HSE06 ΔSCF on r²SCAN+rVV10 geometries gives a surface In atom (bonded to 4 O, and to Cl of the adsorbate; 1.4 Å below the adsorbate-free surface's top heavy atom) beside intact adsorbed Si2Cl6 on amorphous InGaZnO<sub>4</sub> with 6.9 OH groups/nm² (θ = 0.86 nm⁻²) (remark: its lab check passed, but had no case like this; one small patch, and a learned potential made the glass; the surface is metastable, as it has a lower form; at best metastable, as a reacted form is lower; a bond of the surface opens) an In 3d5/2 CLS relative to the substrate component of 1.18 eV.
transition-state theory on HSE06-D3(BJ)//r²SCAN+rVV10 predicts that 1,3-diisopropylimidazol-2-ylidene adsorbed on amorphous SiO2 with 4.1 OH per nm² (1.45 nm² cell, gas at 10 Pa) (remark: not checked against measurements; one patch of a glass that a learned potential made; the slab has a lower form) has a log10 of the equilibrium site occupancy (fraction of sites) by the intact molecule at 250 °C, neglecting reactions of 0.0.
harmonic transition-state theory on optB88-vdW//rev-vdW-DF2 gives the reaction Ru(acac)(CO)2* → Ru(acac)(CO)* + CO* on Ru(10-11) (acac: acetylacetonate) (remark: the same calculation in rev-vdW-DF2 missed its lab check on barriers; only an estimate, as no saddle converged) a log10 of the forward rate constant in s⁻¹ at 200 °C of 12.1, a log10 of the forward rate constant in s⁻¹ at 300 °C of 12.3, a log10 of the forward rate constant in s⁻¹ at 400 °C of 12.3 and a log10 of the site-normalized backward rate constant in s⁻¹ at unit coverages, 300 °C of 10.1.
HSE predicts that a vacant hafnium site in polar orthorhombic hafnium oxide (Pca2<sub>1</sub>, no. 29) (total spin moment of 0 μB in the -2 charge state and 1 μB in the -3 charge state, with a metastable structure in the -2 charge state) (remark: a lower electronic state was found; one charge is never the lowest (negative U); such values missed their lab check) has a Franck–Condon relaxation energy in charge state -2 after a vertical transition from charge state -3 of 2.21 eV and a Franck–Condon relaxation energy in charge state -3 after a vertical transition from charge state -2 of 4.63 eV.